- CuAu-ordered Ga₀.₅Al₀.₅As, Li-for-Al substitution (Li_Al), an ordered alloy, with the pure elements as reservoirs: rev-vdW-DF2 with HSE06 band edges (remark: not checked against measurements) formation energy with the Fermi level at midgap 1.02 eV, preferred defect charge q with the electron chemical potential at mid-gap -2 e
- InGaZnO4 (R3m) with W on 25% of the Ga sites (3.1×10²¹ cm⁻³), crystal with Ga and Zn in separate layers, periodic array of neutral dopants, at the undoped r2SCAN lattice, site symmetry m, no spin-orbit coupling: LAK on r²SCAN geometries (remark: not checked against measurements; another form is close in energy, and other methods may prefer it; its carriers are neither clearly free nor bound) shift of the valence band maximum on doping, referenced to the host atomic cores -0.097 eV, VBM spectral weight 92 %, projection of the VBM state onto W 1.1 %, energy of the minority-spin valence band edge relative to the majority-spin edge 0.056 eV
- Lu₃Ru in Pnma, No. 62, r2SCAN structure, axes c < a < b: r2SCAN average carrier speed at the Fermi level 2.82 ×10⁵ m/s
- H_i defect in an MIM stack, Ru(0001)/a-HfO₂/Ru(0001), 1.1 Å from the electrode's outer plane at interface 1, 10.5×10¹³ per cm²: r2SCAN (remark: one site in one model; only its sign was checked against measurements) ΔΦ_e, positive for increasing effective work function 0.01 eV
- amorphous oxide with a metal composition of In:Ga:Zn = 1:1:2, In atom (bonded to 6 O; 3.76 Å from the defect) at an O vacancy holding one H (charge +1; as H on metal; the missing O was bonded to 1 In and 3 Zn; nearest metals Zn at 1.8 Å, In at 2.1 Å, Zn at 2.3 Å, Zn at 2.5 Å and Zn at 3.6 Å): r2SCAN (remark: not checked against measurements; a learned potential made the glass; without the cell's charged background, about 0.2 eV higher per unit of positive charge; with the core hole its sign may differ) In 1s XPS binding energy shift (initial-state approximation) referenced to the mean of all In sites in the defect-free film 0.21 eV, change in the atom's initial-state In 1s binding energy on introducing the defect 0.18 eV
- CH₃CH₂CHCH₂* dissociation to CH₃CHCHCH₂* + H* at the (111) surface of rhodium: r²SCAN+rVV10//rev-vdW-DF2 (remark: not checked against measurements; the slab's lower magnetic state isn't used) energy of reaction with all species adsorbed separately -0.54 eV
- scission of chemisorbed RuCl(CO) into adsorbed Ru(CO) and adsorbed Cl on CsCl-type RuSi(110) with Ru/Si termination: RPBE//rev-vdW-DF2 E_a from the adsorbed reactant 0.83 eV
- *MoO(NH₂)Cl + *H → *MoO(NH₂) + *HCl over Mo/N-terminated β-phase Mo₂N(001): rev-vdW-DF2 (remark: this method puts whole depositions too far uphill) energy of reaction with all species adsorbed separately 1.75 eV